Computed values

## W(110), with half a layer of O in threefold hollows (2×1), surface W atom (bonded to 2 O and 10 W, and to Zn of the adsorbate; 1.2 Å below the adsorbate-free surface's top heavy atom) beside the adsorbed product of the step ZnEt2 → ZnEt* + Et*, coverage 0.88 per nm²
RPBE ΔSCF on r²SCAN+rVV10 geometries results
remark: its lab check passed, but had no case like this; the product may have lower forms
W 4f7/2 BE (vs. EF, one-point calibration to experiment): 31.68 eV
binding energy offset of the tungsten 4f7/2 photoemission peak from the substrate's own peak: 0.28 eV